According to r2SCAN+rVV10, Y₆Bi₃As₂Te (space group C2/m) (remark: metallic, and in good metals electrons carry most of the heat) has a bulk over shear modulus of 1.56, a longitudinal sound speed of 4.27 km/s, a transverse sound speed of 2.51 km/s, a mean sound speed of 2.79 km/s, a Debye temperature of 272 K and a minimum lattice thermal conductivity of 0.56 W/(m K).
At the r²SCAN level, Rb2In2(Te4O10)(TeO3)2 (space group P-1) shows a hole mass (at 8° from b) of 1.6 m_e, a hole mass (at 16° from the normal to the bc plane) of 8.8 m_e and a hole mass (at 16° from the normal to the ab plane) of 11 m_e.
At the r²SCAN level, Ca₆CuZn (space group I4/mmm) (remark: metallic, and in good metals electrons carry most of the heat) shows a bulk over shear modulus of 1.72, a longitudinal sound speed of 4.26 km/s, a transverse sound speed of 2.44 km/s, a mean sound speed of 2.71 km/s, a Debye temperature of 252 K and a minimum lattice thermal conductivity of 0.50 W/(m K).
According to r²SCAN, Ru₂NbGe (space group I4/mmm) has a mean Bader charge (Ru) of -0.66 e, a mean Bader charge (Nb) of 1.33 e and a mean Bader charge (Ge) of -0.01 e.
According to r²SCAN, K₂HoWO₄(PO₄) (space group Ibca) (remark: 4f levels left out) has an energy above hull of 0.0 meV/atom, a density of 4.76 g/cm³ and a formation energy with spin-orbit coupling of -2.823 eV/atom.
At the r2SCAN+rVV10 level, Ti₃IrTe₈ (space group R-3m) shows a states at Fermi level with spin-orbit coupling of 0.42 per eV per atom.
According to r²SCAN, Ca₈H₂As₄O (space group I4/mmm) has an electrons per atom (filled shells, O 2p) of 5.4 and a band centre from the valence band top (filled shells, O 2p) of -3.87 eV.
At the r²SCAN level, Y₃Co₄B₄C₃ (space group I4/mmm) shows a shear modulus of 89.1 GPa, a Young's modulus of 228 GPa, a Poisson ratio of 0.28, a density of 6.00 g/cm³, a hydrostatic bulk modulus of 171 GPa and a universal anisotropy index of 0.42.